Computed values

* SrMgPdGe2 (100) [I-4m2], 6.4 Å film: GGA-PBEsol electron work function 3.7 eV
* Sr2HgGe (110) [Fm-3m], 13.6 Å film: r²SCAN electron work function 3.0 eV
* gadolinium monosilicide (GdSi), (010)-oriented film, about 8 Å thick, with Ti for the outermost Gd: HISS (remark: doubtful) electron work function 4.7 eV
* Nb8Pd, (001)-oriented film, about 14 Å thick ({110} on the underlying cubic axes), with Ta for the outermost Nb: MS-B86bl electron work function 4.7 eV
* MgAg8In2 (100) [C2/m], 7.2 Å film: vdW-DF-C09 electron work function 4.1 eV
* Ba2AuSe (100) [Pmmn], 9.1 Å film: GGA-PBEsol electron work function 2.5 eV
* WPd3, (100)-oriented film, about 9 Å thick ({0001} on the underlying hexagonal axes): LDA electron work function 5.3 eV
* K5LiSb2 (10-10) [R-3m], 8.6 Å film: HSE06 electron work function 2.5 eV